Simulation summary

TASK gives the nitrogen-vacancy–fluorine complex near the interface of Si3N4-capped polar Al0.25Ga0.75N (in Al0.25Ga0.75N, 1.4 Å from the metal-polar Al0.25Ga0.75N(0001)/Si3N4 interface (no. 1)) (remark: one site in one model; shallow levels aren't counted) a stable charge state at the VBM of Al0.25Ga0.75N of 2 e and a lowest-energy charge state with the Fermi level at the Al0.25Ga0.75N CBM of 0.00 e.